Within MACE-MPA-0 (machine-learned potential), Sc₅In₂N₇ (scandium indium nitride) (space group R3̄m, #166) is found to have an elastic stiffness coefficient c44 of 96.10 GPa, a νH of 0.236, a longitudinal sound velocity vl (polycrystalline) of 7.769 km/s, a polycrystalline shear wave velocity of 4.569 km/s and a Debye temperature from elastic constants of 659.8 K.
Within r2SCAN+D3(BJ), Nb₂WMoSe₈ (niobium tungsten molybdenum selenide) (space group Pmm2, #25) (-1% isotropic strain within the (010) plane) is found to have a density of states N(E) averaged over approximately EF ± 0.4 eV of 0.472 states/eV per atom.
BiNbAs₂Cl₂ (space group P6̄m2, #187) was studied in rev-vdW-DF2, where its density of states N(E) averaged over approximately EF ± 0.2 eV equals 0.554 states/eV per atom.
As measured, unstrained B6P (R-3m) has a refractive index of 2.8 (at 589 nm, in the basal plane, 300 K). Within DFT (PBEsol), B₆P (boron subphosphide) (space group R3̄m, #166) ((101̄0) biaxial strain, ε∥ = +2%, ε⊥ = 0) is found to have a lowest optical-branch frequency at the BZ center (negative for an imaginary mode) of 322.2 cm-1, a mean clamped-ion dielectric constant of 7.646 and a mean long-wavelength refractive index of 2.765.
Within DFT (PBE), vanadium aluminum carbide MAX phase (space group P6₃/mmc, #194) (-1% isotropic strain within the (0001) plane) is found to have a density of states N(E) averaged over approximately EF ± 0.2 eV of 0.567 states/eV per atom, a ΔE vs. the undeformed cell of 2.855 meV atom⁻¹ and an average of the two in-plane principal stresses (tension taken as positive) of -3.620 GPa.
Within DFT (PBEsol), Sr₂PbTiO₆ (strontium lead titanium oxide) (space group P4mm, #99) is found to have a CBM effective mass of 0.30 m₀.
Within r2SCAN meta-GGA, the La-Re-Zn compound LaReZn₂ (space group P4/mmm, #123) is found to have an average volume per atom of 18.7 Å3/atom.
the Mn-Fe-Ni compound MnFeNi₆ (space group P4/mmm, #123) was studied in DFT (PBEsol) (remark: doubtful: it includes the strain energy of another functional's geometry), where its formation energy equals -0.08 eV per atom.
Experiment gives PbFe0.5Nb0.5O3 (alloy, rhombohedral perovskite, R3) an ordered moment of 0.8 μB (polycrystal, for Fe, 77 K, neutron diffraction). Pb₂FeNbO₆ (lead iron niobium oxide) (space group Pmm2, #25) (AFM, alternating (001) planes) was studied in PBEsol+U, where its maximum site-projected spin moment equals 4.103 μB.
Within GFN1-xTB (tight binding), GaB5N4P2 (space group Amm2) is found to have an average volume per atom of 12.8 Å3/atom.
Within DFT (PBEsol), SnGe (space group P3m1) (+1.2% biaxial strain in the (0001) plane) is found to have an average volume per atom of 29.1 Å3/atom.
Within PET-MAD-S 1.6+D3(BJ) (machine-learned potential), Y₂Sc₃Al₂N₇ (yttrium scandium aluminum nitride) (space group Imm2, #44) (remark: without LO-TO splitting) is found to have a top zone-centre optical mode of 743 cm-1.
ZrSiC2 (space group P63mc) was studied in HSEsol, where its calculated minimum direct band gap equals 1.532 eV.
Within PW91, Ge₂Sn (space group P3m1, #156) (-2.25% isotropic strain within the (0001) plane) is found to have a density of states N(E) averaged over approximately EF ± 0.4 eV of 0.163 states/eV per atom.
Within r2SCAN+D3(BJ), InGa₃Se₂S₂ (space group P3m1, #156) (remark: doubtful: it includes the strain energy of another functional's geometry) is found to have a formation energy of -0.72 eV per atom.
layered LiTiO₂ (space group R3̄m, #166) (under uniaxial strain of +1.6% in the [11̄00] direction, other dimensions fixed) was studied in DFT (PBEsol), where its density of states at the Fermi energy equals 0.402 states/eV per atom, its mean carrier speed at the Fermi energy equals 4.262 10⁵ m/s, its ΔE vs. the undeformed cell equals 2.097 meV atom⁻¹ and its axial stress under uniaxial loading (tensile positive) equals 5.061 GPa.